Computed values

DFT (r2SCAN) gives LiBaGaN2 (space group C2/m, No. 12) an absolute value of the nuclear quadrupole coupling constant of barium of 117 MHz, a highest nuclear quadrupole resonance frequency of barium of 64.7 MHz, an EFG Vzz (Ga) of 3.95 ×10²¹ V/m², an EFG asymmetry (Ga) of 0.67, an absolute value of the nuclear quadrupole coupling constant of gallium of 16.3 MHz and a highest nuclear quadrupole resonance frequency of gallium of 8.76 MHz.

DFT (r2SCAN) gives La2MnZnC (space group P4/mmm, No. 123) an absolute value of the nuclear quadrupole coupling constant of manganese of 155 MHz, a highest nuclear quadrupole resonance frequency of manganese of 46.6 MHz, an EFG Vzz (Zn) of -0.22 ×10²¹ V/m², an EFG asymmetry (Zn) of 0.00, an absolute value of the nuclear quadrupole coupling constant of zinc of 0.650 MHz and a highest nuclear quadrupole resonance frequency of zinc of 0.195 MHz.

DFT (r2SCAN) gives Zr2Ni2Rh (space group P4/mbm, No. 127) an absolute value of the nuclear quadrupole coupling constant of nickel of 31.6 MHz, a highest nuclear quadrupole resonance frequency of nickel of 16.1 MHz, an EFG Vzz (Rh) of 7.71 ×10²¹ V/m² and an EFG asymmetry (Rh) of 0.00.

r²SCAN+rVV10 gives RbCuPS4 (space group I4/mcm, No. 140) an absolute value of the nuclear quadrupole coupling constant of copper of 12.8 MHz, a highest nuclear quadrupole resonance frequency of copper of 6.50 MHz, an EFG Vzz (P) of -0.59 ×10²¹ V/m², an EFG asymmetry (P) of 0.00, an EFG Vzz (S) of 16.6 ×10²¹ V/m² and an EFG asymmetry (S) of 0.59.

r²SCAN+rVV10 predicts that Cs2LiSrCl5 (space group Cmc21) has an absolute value of the nuclear quadrupole coupling constant of strontium of 30.6 MHz and a highest nuclear quadrupole resonance frequency of strontium of 4.93 MHz.

r²SCAN+rVV10 predicts that Cs2Mg2BiSb (space group P4mm, No. 99) has an absolute value of the nuclear quadrupole coupling constant of bismuth of 47.2 MHz, a highest nuclear quadrupole resonance frequency of bismuth of 7.86 MHz, an EFG Vzz (Sb) of -0.91 ×10²¹ V/m², an EFG asymmetry (Sb) of 0.00, an absolute value of the nuclear quadrupole coupling constant of antimony of 12.0 MHz and a highest nuclear quadrupole resonance frequency of antimony of 3.60 MHz.

DFT (r2SCAN) predicts that BaPd4In2 (space group I4/mcm, No. 140) has an absolute value of the nuclear quadrupole coupling constant of palladium of 121 MHz, a highest nuclear quadrupole resonance frequency of palladium of 34.5 MHz, an EFG Vzz (In) of 11.2 ×10²¹ V/m², an EFG asymmetry (In) of 0.25, an absolute value of the nuclear quadrupole coupling constant of indium of 209 MHz and a highest nuclear quadrupole resonance frequency of indium of 34.7 MHz.

r²SCAN+rVV10 gives RbInTe (space group Cmcm) an absolute value of the nuclear quadrupole coupling constant of indium of 278 MHz, a highest nuclear quadrupole resonance frequency of indium of 45.0 MHz, an EFG Vzz (Te) of -27.6 ×10²¹ V/m² and an EFG asymmetry (Te) of 0.27.

DFT (r2SCAN) gives NiRh2Cu (space group P4mm) an absolute value of the nuclear quadrupole coupling constant of copper of 3.08 MHz and a highest nuclear quadrupole resonance frequency of copper of 1.54 MHz.

DFT (r2SCAN) predicts that Mg3Pd2Cu (space group Cmmm) has an absolute value of the nuclear quadrupole coupling constant of copper of 3.93 MHz and a highest nuclear quadrupole resonance frequency of copper of 1.99 MHz.

DFT (r2SCAN) predicts that Sc3Mg3Rh2 (space group P-62m) has an absolute value of the nuclear quadrupole coupling constant of magnesium of 7.26 MHz, a highest nuclear quadrupole resonance frequency of magnesium of 1.95 MHz, an EFG Vzz (Rh) of 4.26 ×10²¹ V/m² and an EFG asymmetry (Rh) of 0.00.

DFT (r2SCAN) gives Mg3IrPd2In3 (space group P-62m, No. 189) an absolute value of the nuclear quadrupole coupling constant of indium of 233 MHz and a highest nuclear quadrupole resonance frequency of indium of 38.5 MHz.